{"formula": "hexagonal boron nitride", "case": "pair made of antisite B on the N sublattice and an Al-for-B substitution (BN–AlB), at the measured lattice, charge -1, spin 1/2, about Cs symmetry, nucleus: B with 3 N at 1.53 to 1.59 Å and 1 B at 1.82 Å, 1.82 Å from the atom with the most spin", "xc": "HSE06", "e²qQ/h for ¹¹B [MHz]": 0.69, "EFG asymmetry parameter η": 0.25, "site spin magnetisation (Voronoi-cell integration) [electrons]": 0.005, "s-projected spin magnetization within the atom's PAW sphere [electrons]": -0.003, "net p-electron spin within the atom's projector augmented-wave sphere [electrons]": -0.006}